According to r²SCAN, 151Eu Mössbauer spectroscopy of Ra2EuSbO6 (Fm-3m, no. 225) has a Eu Mössbauer isomer shift with respect to EuF3 of 2.1 mm/s.